[PET-OMat-S (machine-learned potential)] monoclinic Ni₄GeSi₃ in Pm: shear modulus (Hill average) = 58.47 GPa, Young's modulus (Hill average) = 155.9 GPa, Poisson's ratio (Hill average) = 0.333, longitudinal speed of sound in a polycrystal = 5.993 km/s, transverse speed of sound in a polycrystal = 2.998 km/s, elastic Debye temperature = 431.5 K